When the reaction [C2H3O2]* + Mo(PhEt)2 → [C2H3O2]Mo(PhEt)* + PhEt (Mo(PhEt)2 = bis(ethylbenzene)molybdenum) at a full inhibitor layer of acetic acid (bound by AcOH + OH* → C2H3O2* + H2O; 5.4 per nm²), less one molecule per cell, on amorphous Al₂O₃ surface bearing 7.2 OH groups per nm² (at a gas pressure of 10 Pa, in a 1.11 nm² simulation cell) is calculated with transition-state theory on rev-vdW-DF2//r²SCAN+rVV10 (remark: not checked against measurements; a higher saddle may lie on the way; an unconfirmed saddle; one patch of a glass that a learned potential made; the reference layer relaxed to a lower form; the slab has a lower form; with estimated vibrations), the log10 of the net rate per site in s⁻¹ at 150 °C, ignoring competing reactions is -13.2, the log10 of the net rate per site in s⁻¹ at 250 °C, ignoring competing reactions is -10.9 and the log10 of the net rate per site in s⁻¹ at 350 °C, ignoring competing reactions is -9.3.

When the reaction O-H* + AlMe2(OiPr) → O-AlMe2* + iPrOH (AlMe2(OiPr) = isopropoxodimethylaluminium) at a full inhibitor layer of acetic acid (bound by AcOH + OH* → C2H3O2* + H2O; 3.4 per nm²) on amorphous SiO₂ surface bearing 4.1 OH groups per nm² (at a gas pressure of 10 Pa, in a 1.45 nm² simulation cell) is calculated with transition-state theory on ωB97M-V//r²SCAN+rVV10 (remark: not checked against measurements; one patch of a glass that a learned potential made; the slab has a lower form; with estimated vibrations), the log10 of the net rate per site in s⁻¹ at 150 °C, ignoring competing reactions is 2.4, the log10 of the net rate per site in s⁻¹ at 250 °C, ignoring competing reactions is 1.6 and the log10 of the net rate per site in s⁻¹ at 350 °C, ignoring competing reactions is 0.8.

We ran transition-state theory on optB88-vdW//r²SCAN+rVV10 on the reaction [C11H19O2]* + Hf(NMe2)4 → NMe2* + [C11H19O2]Hf(NMe2)3* (Hf(NMe2)4 = tetrakis(dimethylamido)hafnium) at a full inhibitor layer of 2,2,6,6-tetramethyl-3,5-heptanedione (enol) (bound by Hthd → C11H19O2* + ½ H2; 1.3 per nm²) on clean (110) facet of W (at a gas pressure of 10 Pa, in a 1.48 nm² simulation cell) (remark: not checked against measurements; from a constrained structure, not a true saddle; the final products' energy is unknown; with estimated vibrations) and found that its log10 of the net rate per site in s⁻¹ at 150 °C, ignoring competing reactions is -55.4, its log10 of the net rate per site in s⁻¹ at 250 °C, ignoring competing reactions is -46.1 and its log10 of the net rate per site in s⁻¹ at 350 °C, ignoring competing reactions is -39.8.

When the reaction NH2* + OctPO3H2 → C8H18O3P* + NH3 (OctPO3H2 = octylphosphonic acid) on a-Si₃N₄ surface bearing 4.3 NH₂ groups and 4.3 NH groups per nm² (at a gas pressure of 10 Pa, in a 2.33 nm² simulation cell) is calculated with transition-state theory on optB88-vdW//r²SCAN+rVV10 (remark: r2SCAN+rVV10 missed its lab check on sticking probabilities; its edge-sharing tetrahedra may be unusually reactive; one patch of a glass that a learned potential made; other bonds change too; the slab has a lower form; with estimated vibrations), the log10 of the net rate per site in s⁻¹ at 150 °C, ignoring competing reactions is 4.2, the log10 of the net rate per site in s⁻¹ at 250 °C, ignoring competing reactions is 4.2, the log10 of the net rate per site in s⁻¹ at 350 °C, ignoring competing reactions is 4.2 and the log10 of the net rate per site in s⁻¹ at 450 °C, ignoring competing reactions is 4.1.